First-principles data

r2SCAN with HSE06 band edges gives S vacancy in perovskite CaZrS3 (Pnma) (site 4c at 0.46 0.25 0.63, in the growth that favours it most) (remark: further charges may be stable) a formation energy with the Fermi level at midgap of 0.53 eV.

r2SCAN predicts that a (310)-oriented surface of NiCoCr₄S₈ (F4̄3m) (terminated by a half layer of S over Cr (out of NiCoCr₂), a half layer of S, a half layer of Cr₂S₄, a half layer of S, NiCoCr (out of NiCoCr₂), a half layer of S and Cr₂S₄, from the bulk band edges) has an IP of 5.86 eV.